DFT results

Crystal; Case; Functional; Remark; Shortest F-Hf bond length between adsorbate and surface [Å]; Shortest W-O bond length between adsorbate and surface [Å]; Smallest H-acceptor separation among surface-donated O-H···F hydrogen bonds [Å]; Largest change in W-F bond length on adsorption [Å]
WF6 on the monoclinic HfO2(-111) facet, hydroxylated with 2.3 terminal and 2.3 bridging OH per nm² and carrying 2.3 H2O per nm²; undissociated, 0.76 molecules/nm²; r2SCAN+rVV10; a bond of the surface opens; 2.11; 1.95; 1.88; 0.278